Within r2SCAN+rVV10//PBE0-D3(BJ), the gas-phase reaction cyclo[CHCHCHCHCHCHCHCH] → cyclo[CCHCHCCHCHCHCH] + H2 (remark: the same calculation in ωB97M-V missed its lab check on main-group barriers) is found to have a ΔH‡(298 K), single step of 433.7 kJ mol⁻¹.
The inversion domain boundary of the type IDB* on (10-10) in GaP (P63mc) was studied in r2SCAN (remark: not checked against measurements), where its planar fault energy equals 251 mJ/m².